| Compound | Space group | Theory | ρλ figure of merit along the worst transport axis [×10⁻¹⁶ Ω m²] |
|---|---|---|---|
| Zn4Ni3Mg | P4/mmm, tetragonal | r²SCAN | 11.6 |